Calculated properties

- CCC adsorbed on Mo(111): rev-vdW-DF2 (remark: some starts fell apart, so it may be short-lived) shortest bond from adsorbate C to surface Mo 1.97 Å, longest C-C bond length within the adsorbate 1.41 Å